DFT results

1. intermetallic Pd4Cd3Ag2 (space group Immm, #71): MS-PBEl (remark: doubtful: it includes the strain energy of another functional's geometry) energy of mixing from Pd4Ag5 and Pd4Cd5 in the I4/mmm structure -44.76 meV/atom